Simulation summary

| crystal | symmetry | method | remark | ΔE_mix vs. P4/nmm NbSiSe and P4/nmm NbGeSe [meV/atom] |
|---|---|---|---|---|
| Ge₃Nb₄Se₄Si | I4̄2m | r2SCAN+D3(BJ) | doubtful: the cell and its end members may not have kept one structure | -2.306 |
| GeNb₂Se₂Si | P4̄m2 | rVV10 | doubtful: the reference from which the result counts may be unsound | 5.085 |